{"formula": "otherwise Cl-covered Si(001)-2×1", "case": "reaction F* + H* → HF(g) (recombinative desorption) at the two atoms of one dimer (Si-F and Ge-H), 2.36 nm² cell", "xc": "r²SCAN+rVV10", "remark": "its k-points omit Γ, so the gap may be too wide", "vacuum-aligned lowest empty level of the slab after reaction and purge of any gaseous product [eV]": -4.97}
{"formula": "orthorhombic hafnium dioxide", "sg": "Pca21, #29", "case": "F–F defect pair (F_O–F_O), charge -1, spin 1/2, on the O site with 3 Hf at a mean 2.10 Å and the O site with 4 Hf at a mean 2.18 Å, about C1 symmetry, nucleus: F with 3 Hf at 2.19 to 2.35 Å, 1 F at 2.24 Å and 3 O at 2.40 to 2.47 Å, part of the defect, 5.13 Å from the atom with the most spin", "xc": "PBEsol on HSE06 geometries", "remark": "this charge is never the stable one; the electron may be partly the host's own", "Voronoi spin population of the atom [electrons]": 0.001}
{"formula": "ScF3(100) at its sixfold site", "case": "ligand transfer F* + Al(CH3)3 → CH3* + AlF(CH3)2, which hands CH3 to a top Sc atom (originally bonded to 6 F), 1.62 nm² cell", "xc": "rev-vdW-DF2//r²SCAN+rVV10", "remark": "r2SCAN+rVV10 missed its lab check on barriers; a higher saddle may lie on the way; a lower path may exist", "energy barrier from the adsorbed state [eV]": 0.56, "TS energy relative to separated reactants [eV]": -0.96, "reverse reaction barrier with the products still adsorbed [eV]": 0.57, "effective activation energy Ea,eff (largest uphill climb from any state to a later one, desorption included) [eV]": 2.06}
{"formula": "amorphous In-Ga mixed oxide with a molar In-to-Ga ratio of 2:1", "case": "O atom (bonded to 1 In and 2 Ga; 2.68 Å from the defect) at an O vacancy (charge 0; the missing O was bonded to 1 In and 2 Ga; nearest metals Ga at 1.5 Å, In at 2.1 Å, Ga at 2.1 Å, In at 3.0 Å and In at 3.5 Å)", "xc": "r²SCAN", "remark": "such values missed their lab check; a learned potential made the glass", "NQCC C_Q for ¹⁷O [MHz]": 5.89, "quadrupolar asymmetry parameter ηQ": 0.26}